Computed values

[PBEsol] Al4AsS3 [I4/mmm]: bulk elastic modulus = 85 GPa
[PBEsol] BaTaNbO6 [Cm], +1.5% strain along the [001] axis, no transverse cell relaxation: lowest q = 0 optical phonon frequency ν_opt (minus sign if imaginary) = 82.03 1/cm, one-third of the trace of the high-frequency dielectric tensor = 4.056, orientationally averaged refractive index in the long-wavelength limit = 2.014